Relaxed structures from a DFT study of interstitial Li at the P core of the 90° Shockley partial in InP (F-43m)

They can include metastable forms and reference structures, such as a clean host or a free molecule. Learned potentials proposed many of the starting structures, and made any amorphous part.

The defect in the dipole's cell (In288LiP288, charge +1), relaxed in r2SCAN:
577
Lattice="20.4103 -20.5032 0.021 22.9027 20.5032 -0.0398 0 0 16.707" pbc="T T T"
P 11.417 -10.665 0.023
P 21.132 -7.264 0.002
P 28.298 -7.271 0.002
In 8.952 -6.364 0.016
In 23.538 -6.4 0.001
In 30.693 -6.438 0.03
P 30.787 -3.871 0.012
P 37.694 -3.932 -0.004
P 8.852 -3.81 0.014
P 23.696 -3.839 -0.006
In 3.964 -2.978 0.005
In 18.928 -2.985 -0.003
In 1.107 0.426 0.003
In 8.183 0.404 0.033
P 36.877 2.937 -0.006
P 22.073 2.99 -0.011
In 17.377 3.897 -0.006
In 24.487 3.867 -0.011
P 17.444 6.441 0.004
P 24.601 6.421 -0.005
P 31.883 6.363 0.041
In 19.835 7.28 -0.006
In 27.02 7.268 0.002
In 34.307 7.257 -0.006
P 12.65 9.783 -0.013
P 19.845 9.831 0.003
P 27.055 9.828 -0.005
In 15.044 10.618 0.032
In 22.241 10.693 -0.01
In 29.474 10.688 0.009
P 29.441 13.249 -0.014
P 22.186 13.25 -0.015
In 17.396 14.023 -0.005
In 24.592 14.106 -0.021
In 19.642 17.494 -0.033
P 3.53 -0.441 0.066
In 31.866 3.787 0.116
P 15.009 13.17 0.088
In 14.543 0.592 0.191
In 33.186 -3.079 0.294
P 33.932 -0.613 0.904
In 12.054 0.593 1.462
P 36.004 -0.627 1.745
P 12.754 -3.717 1.927
In 12.673 -6.295 2.03
P 30.052 -0.501 2.011
In 25.385 0.447 1.993
In 40.848 0.45 2.038
P 11.425 3.038 2.011
In 6.753 3.891 2.03
In 13.788 3.936 2.045
In 9.061 7.272 2.027
In 23.227 17.511 2.048
P 22.838 20.056 2.046
P 17.622 -17.507 2.089
In 20.035 -16.648 2.094
P 19.91 -14.095 2.092
P 27.079 -14.064 2.065
In 15.031 -13.263 2.099
In 22.316 -13.244 2.09
P 15.035 -10.685 2.094
P 22.281 -10.686 2.087
P 29.446 -10.686 2.075
In 31.855 -9.911 2.086
In 10.216 -9.758 2.116
In 17.462 -9.823 2.095
In 24.679 -9.826 2.087
P 31.847 -7.369 2.088
P 17.515 -7.257 2.099
P 24.715 -7.269 2.085
P 10.232 -7.174 2.103
In 19.939 -6.404 2.091
In 27.11 -6.426 2.083
P 27.228 -3.867 2.076
P 5.221 -3.814 2.106
P 20.102 -3.843 2.096
In 36.519 -3.138 2.098
In 22.524 -2.967 2.08
In 29.619 -3.039 2.099
In 7.646 -2.913 2.14
In 15.279 -2.926 2.057
P 15.906 -0.439 2.114
P 22.949 -0.427 2.057
In 4.782 0.429 2.131
In 18.278 0.424 2.106
P 4.388 2.975 2.07
P 18.508 2.981 2.081
P 25.71 2.992 2.063
In 35.547 3.727 2.081
In 28.162 3.826 2.076
In 20.899 3.854 2.082
P 35.507 6.321 2.07
P 21.007 6.41 2.085
P 28.245 6.391 2.083
P 13.842 6.471 2.079
In 30.677 7.245 2.133
In 16.247 7.257 2.091
In 23.406 7.281 2.084
P 16.248 9.805 2.114
P 23.439 9.84 2.082
P 30.707 9.824 2.097
In 18.639 10.658 2.092
In 25.849 10.7 2.082
P 18.588 13.212 2.092
P 25.814 13.261 2.071
In 20.975 14.085 2.075
In 28.231 14.13 2.077
P 20.839 16.641 2.055
In 34.226 -6.544 2.22
P 7.235 -0.376 2.252
P 33.034 2.888 2.253
P 34.17 -4.005 2.406
In 32.351 0.425 2.649
P 12.321 -0.418 3.853
In 28.83 0.425 4.045
In 37.092 0.433 3.992
In 11.644 -2.883 4.087
P 26.447 -0.441 4.132
P 39.564 -0.438 4.056
P 14.924 2.973 4.119
P 36.849 2.973 4.15
P 7.873 3.104 4.14
In 39.291 3.842 4.131
In 10.264 3.934 4.109
P 10.255 6.478 4.117
P 24.437 16.649 4.142
In 19.644 17.527 4.13
P 21.225 -17.52 4.181
In 23.626 -16.663 4.183
P 16.275 -14.103 4.18
P 23.502 -14.109 4.178
In 25.897 -13.258 4.17
In 18.696 -13.246 4.179
P 11.421 -10.677 4.195
P 18.674 -10.687 4.177
P 25.848 -10.703 4.172
In 28.243 -9.882 4.164
In 13.834 -9.764 4.172
In 21.087 -9.833 4.175
P 21.135 -7.273 4.173
P 28.243 -7.337 4.17
P 13.86 -7.181 4.151
In 30.651 -6.6 4.171
In 16.31 -6.363 4.182
In 23.536 -6.404 4.168
In 9.032 -6.233 4.194
P 30.647 -4.075 4.172
P 37.709 -3.906 4.196
P 16.431 -3.8 4.188
P 23.689 -3.848 4.168
P 9.066 -3.628 4.199
In 3.939 -2.99 4.184
In 18.897 -2.964 4.176
In 26.091 -2.985 4.163
P 3.535 -0.448 4.174
P 19.363 -0.434 4.233
In 1.133 0.433 4.151
In 14.716 0.4 4.191
In 21.79 0.438 4.175
P 29.359 2.943 4.187
P 22.088 2.988 4.164
In 17.312 3.827 4.161
In 24.503 3.86 4.154
P 17.411 6.387 4.177
P 24.618 6.421 4.164
P 31.88 6.355 4.245
In 19.805 7.247 4.171
In 34.311 7.242 4.165
In 12.653 7.277 4.165
In 27.035 7.285 4.166
P 12.644 9.82 4.168
P 19.831 9.804 4.175
P 27.082 9.852 4.165
In 15.052 10.607 4.208
In 22.226 10.676 4.17
In 29.504 10.737 4.176
P 22.177 13.234 4.161
P 29.51 13.317 4.159
In 17.4 14.041 4.184
In 24.58 14.094 4.157
In 31.848 3.78 4.332
P 15.03 13.15 4.261
In 8.359 0.585 4.38
In 32.93 -3.117 4.475
P 32.256 -0.635 5.127
In 10.844 0.587 5.65
P 30.181 -0.638 5.96
P 36.126 -0.499 6.137
In 40.82 0.434 6.147
In 29.579 -3.127 6.236
In 25.353 0.466 6.243
P 11.431 3.037 6.173
In 20.889 3.84 6.248
In 13.82 3.854 6.222
In 28.126 3.862 6.242
P 13.834 6.414 6.238
In 9.062 7.265 6.218
P 25.804 13.243 6.243
In 20.979 14.093 6.246
In 28.219 14.107 6.241
P 20.833 16.652 6.224
In 23.224 17.523 6.227
P 22.847 20.072 6.194
P 17.598 -17.518 6.263
In 20.018 -16.662 6.267
P 19.899 -14.105 6.27
P 27.078 -14.07 6.273
In 22.308 -13.254 6.267
In 15.073 -13.218 6.269
P 15.052 -10.654 6.257
P 22.272 -10.695 6.267
P 29.445 -10.687 6.256
In 31.85 -9.901 6.278
In 10.218 -9.762 6.282
In 17.478 -9.813 6.264
In 24.669 -9.836 6.256
P 31.856 -7.354 6.27
P 17.528 -7.254 6.256
P 24.696 -7.28 6.26
P 10.232 -7.177 6.279
In 27.092 -6.456 6.251
In 19.949 -6.404 6.26
In 12.672 -6.297 6.264
P 27.193 -3.901 6.269
P 5.201 -3.844 6.263
P 20.103 -3.848 6.253
P 12.742 -3.714 6.268
In 22.521 -2.974 6.253
In 36.518 -3.043 6.262
In 7.613 -2.92 6.264
In 15.248 -2.911 6.299
P 6.99 -0.433 6.314
P 22.953 -0.437 6.261
In 4.622 0.423 6.297
In 18.12 0.431 6.306
P 4.378 2.981 6.257
P 18.485 2.976 6.254
P 25.69 3.007 6.253
In 6.753 3.881 6.256
In 35.642 3.851 6.279
P 21.002 6.4 6.257
P 28.234 6.419 6.263
P 35.557 6.408 6.255
In 16.232 7.236 6.267
In 23.404 7.267 6.251
In 30.664 7.272 6.308
P 16.247 9.787 6.29
P 23.436 9.827 6.255
P 30.702 9.843 6.271
In 18.64 10.642 6.263
In 25.847 10.684 6.252
P 18.599 13.196 6.26
In 34.243 -6.533 6.36
P 15.66 -0.375 6.415
P 33.22 2.949 6.432
P 34.2 -3.988 6.466
In 33.851 0.481 6.806
P 10.574 -0.435 8.027
In 37.366 0.408 8.17
In 29.113 0.453 8.186
In 25.888 -13.211 8.345
P 25.862 -10.659 8.348
In 28.265 -9.841 8.339
P 28.274 -7.28 8.349
P 13.894 -7.228 8.328
In 30.665 -6.492 8.31
In 16.333 -6.394 8.349
P 37.693 -3.935 8.341
P 16.484 -3.841 8.344
P 23.684 -3.838 8.346
In 18.927 -2.985 8.349
In 26.08 -2.951 8.333
In 11.271 -2.902 8.259
P 19.364 -0.452 8.344
P 39.746 -0.455 8.281
P 26.638 -0.429 8.259
In 21.765 0.443 8.328
P 36.877 2.936 8.348
P 7.932 2.981 8.322
P 22.073 2.99 8.342
P 29.39 2.986 8.31
P 15.002 3.106 8.334
In 10.292 3.889 8.273
In 17.377 3.897 8.347
In 24.486 3.868 8.34
In 39.294 3.856 8.325
P 10.253 6.44 8.3
P 24.601 6.422 8.347
In 12.654 7.242 8.325
In 19.835 7.279 8.348
In 34.308 7.257 8.348
P 12.649 9.794 8.337
P 27.055 9.829 8.348
In 22.241 10.693 8.343
P 29.441 13.25 8.339
P 22.186 13.25 8.337
In 17.411 14.02 8.345
In 24.592 14.106 8.332
P 24.454 16.661 8.315
In 19.644 17.494 8.32
P 21.214 -17.523 8.358
In 23.613 -16.662 8.361
P 16.278 -14.091 8.362
P 23.505 -14.102 8.356
In 18.7 -13.238 8.361
P 11.417 -10.665 8.377
P 18.672 -10.677 8.358
In 13.843 -9.797 8.353
In 21.086 -9.825 8.355
P 21.132 -7.264 8.355
In 8.952 -6.364 8.369
In 23.537 -6.4 8.35
P 30.799 -3.874 8.396
P 8.852 -3.81 8.367
In 3.965 -2.978 8.36
P 3.53 -0.441 8.42
In 1.107 0.426 8.356
In 8.184 0.404 8.387
P 17.444 6.441 8.355
P 31.884 6.364 8.394
In 27.02 7.27 8.353
P 19.846 9.831 8.355
In 15.052 10.604 8.379
In 29.474 10.689 8.362
P 15.024 13.159 8.421
In 14.543 0.592 8.547
In 31.866 3.788 8.467
In 33.231 -3.024 8.593
P 33.937 -0.587 9.255
In 12.053 0.594 9.815
P 36.003 -0.623 10.101
P 12.753 -3.717 10.281
In 25.38 0.452 10.344
P 17.622 -17.507 10.443
In 20.035 -16.648 10.448
P 19.909 -14.095 10.446
P 27.081 -14.06 10.418
In 22.316 -13.244 10.444
P 15.035 -10.685 10.447
P 22.28 -10.686 10.441
P 29.444 -10.676 10.429
In 31.858 -9.93 10.443
In 17.462 -9.823 10.448
In 24.677 -9.826 10.441
P 24.712 -7.268 10.437
P 31.846 -7.348 10.448
In 19.939 -6.404 10.445
In 27.105 -6.425 10.436
In 12.673 -6.295 10.383
P 27.194 -3.864 10.427
P 20.096 -3.844 10.449
In 36.541 -3.127 10.443
In 22.516 -2.965 10.433
In 29.544 -2.972 10.445
In 15.279 -2.927 10.411
P 30.043 -0.468 10.36
P 22.946 -0.426 10.41
In 40.849 0.45 10.393
P 4.391 2.977 10.423
P 11.425 3.039 10.364
P 18.508 2.981 10.435
P 25.709 2.995 10.416
In 35.549 3.727 10.434
In 28.159 3.832 10.427
In 6.755 3.894 10.383
In 13.787 3.938 10.399
In 20.899 3.853 10.436
P 35.507 6.321 10.423
P 21.007 6.41 10.438
P 28.244 6.396 10.436
P 13.841 6.476 10.433
In 9.064 7.275 10.381
In 16.249 7.253 10.445
In 23.406 7.281 10.438
P 23.439 9.84 10.435
In 18.643 10.655 10.446
In 25.85 10.7 10.435
P 18.592 13.21 10.446
P 25.813 13.26 10.425
In 20.98 14.084 10.429
In 28.23 14.13 10.43
P 20.835 16.64 10.411
In 23.226 17.511 10.403
P 22.838 20.056 10.4
In 15.031 -13.263 10.452
In 10.216 -9.758 10.47
P 17.515 -7.257 10.452
P 10.232 -7.174 10.456
Li 31.855 -4.86 10.504
P 5.222 -3.815 10.46
In 7.647 -2.914 10.494
P 15.906 -0.441 10.468
In 4.782 0.43 10.484
In 18.278 0.424 10.459
In 30.677 7.246 10.486
P 16.251 9.802 10.467
P 30.707 9.824 10.45
In 34.297 -6.593 10.573
P 7.235 -0.376 10.605
P 33.033 2.89 10.607
P 34.167 -4.004 10.761
In 32.351 0.431 11.012
P 12.319 -0.418 12.207
In 11.645 -2.883 12.44
P 39.564 -0.44 12.41
In 28.818 0.446 12.4
In 37.096 0.436 12.358
P 21.225 -17.52 12.534
In 23.626 -16.664 12.536
P 16.275 -14.103 12.534
P 23.501 -14.11 12.532
In 25.896 -13.261 12.525
In 18.697 -13.246 12.533
P 11.421 -10.676 12.549
P 18.674 -10.687 12.531
P 25.843 -10.706 12.527
In 28.238 -9.894 12.526
In 13.834 -9.764 12.526
In 21.086 -9.833 12.53
P 21.136 -7.274 12.527
P 28.217 -7.346 12.529
P 13.86 -7.181 12.505
In 16.31 -6.363 12.536
In 23.536 -6.404 12.525
In 9.032 -6.234 12.548
P 30.625 -4.069 12.511
P 16.431 -3.801 12.542
P 23.678 -3.847 12.521
In 3.939 -2.989 12.538
In 18.896 -2.964 12.531
In 26.072 -2.977 12.523
P 3.536 -0.447 12.527
P 26.441 -0.435 12.484
In 1.133 0.433 12.505
In 14.715 0.399 12.544
In 21.79 0.438 12.53
P 14.923 2.973 12.471
P 22.088 2.988 12.518
P 29.356 2.956 12.539
P 36.849 2.974 12.504
P 7.874 3.105 12.494
In 17.312 3.827 12.515
In 39.292 3.843 12.485
In 10.265 3.935 12.462
In 24.502 3.86 12.509
P 17.411 6.387 12.533
P 24.618 6.421 12.518
P 10.255 6.481 12.471
In 19.805 7.246 12.526
In 34.311 7.242 12.519
In 12.652 7.281 12.519
In 27.035 7.285 12.521
P 12.643 9.83 12.531
P 19.832 9.803 12.53
P 27.082 9.852 12.519
In 22.227 10.676 12.524
In 29.504 10.737 12.529
P 22.177 13.234 12.517
P 29.51 13.317 12.513
In 17.412 14.039 12.542
In 24.58 14.094 12.511
P 24.436 16.648 12.495
In 19.636 17.524 12.485
In 30.618 -6.64 12.593
P 37.694 -3.908 12.553
P 9.066 -3.628 12.552
P 19.363 -0.434 12.587
P 31.88 6.357 12.599
In 15.06 10.594 12.567
P 15.044 13.138 12.637
In 8.36 0.586 12.733
In 31.85 3.783 12.69
In 32.93 -3.095 12.88
P 32.249 -0.621 13.487
In 10.845 0.587 14.005
P 30.172 -0.626 14.303
P 36.118 -0.501 14.492
In 40.821 0.434 14.503
P 11.43 3.038 14.527
P 22.847 20.072 14.547
P 17.598 -17.518 14.616
In 20.019 -16.662 14.621
P 19.899 -14.105 14.624
P 27.078 -14.069 14.627
In 22.308 -13.254 14.622
In 15.073 -13.219 14.623
P 15.052 -10.654 14.61
P 22.272 -10.695 14.621
P 29.445 -10.687 14.615
In 31.849 -9.896 14.649
In 10.218 -9.762 14.636
In 17.478 -9.813 14.618
In 24.669 -9.835 14.614
P 17.528 -7.254 14.61
P 24.697 -7.279 14.617
P 10.232 -7.177 14.632
In 27.093 -6.456 14.629
In 19.95 -6.404 14.615
In 12.672 -6.297 14.617
P 27.191 -3.901 14.61
P 5.201 -3.844 14.616
P 20.103 -3.849 14.609
P 12.742 -3.714 14.622
In 29.571 -3.108 14.619
In 22.521 -2.974 14.614
In 36.511 -3.044 14.631
In 7.614 -2.92 14.617
P 22.953 -0.438 14.616
In 25.353 0.466 14.603
P 4.379 2.981 14.611
P 18.485 2.976 14.608
P 25.69 3.007 14.608
In 20.889 3.839 14.602
In 6.754 3.882 14.61
In 13.82 3.854 14.574
In 28.126 3.862 14.602
In 35.64 3.85 14.635
P 13.835 6.414 14.589
P 21.002 6.4 14.611
P 28.234 6.419 14.618
P 35.556 6.408 14.609
In 16.232 7.236 14.624
In 9.062 7.266 14.574
In 23.404 7.267 14.606
P 23.436 9.827 14.609
P 30.702 9.843 14.625
In 18.64 10.643 14.619
In 25.847 10.684 14.607
P 18.599 13.196 14.622
P 25.804 13.243 14.597
In 20.979 14.093 14.603
In 28.219 14.107 14.594
P 20.83 16.652 14.576
In 23.221 17.523 14.579
P 31.85 -7.35 14.668
In 34.239 -6.534 14.727
In 15.248 -2.912 14.653
P 6.99 -0.433 14.666
In 4.622 0.423 14.65
In 18.12 0.43 14.66
In 30.664 7.272 14.663
P 16.247 9.787 14.654
P 34.195 -3.991 14.848
P 15.66 -0.375 14.768
P 33.218 2.945 14.788
In 33.848 0.477 15.185
P 10.573 -0.436 16.381
In 37.361 0.407 16.526
In 11.271 -2.903 16.613
P 39.743 -0.454 16.634
P 26.64 -0.434 16.614
In 29.117 0.442 16.559
In 10.291 3.888 16.627
P 21.215 -17.523 16.711
In 23.613 -16.661 16.714
P 16.278 -14.09 16.715
P 23.507 -14.101 16.71
In 18.7 -13.237 16.714
In 25.89 -13.208 16.699
P 18.672 -10.677 16.711
P 25.867 -10.656 16.702
In 13.843 -9.797 16.706
In 21.086 -9.825 16.709
In 28.269 -9.83 16.701
P 13.894 -7.228 16.681
In 16.333 -6.394 16.703
P 16.485 -3.841 16.699
In 26.099 -2.961 16.698
P 19.365 -0.452 16.697
In 21.765 0.442 16.683
P 7.931 2.98 16.676
P 29.391 2.978 16.666
P 15.002 3.106 16.685
In 39.293 3.855 16.678
P 10.253 6.437 16.654
In 12.655 7.238 16.678
P 24.453 16.661 16.666
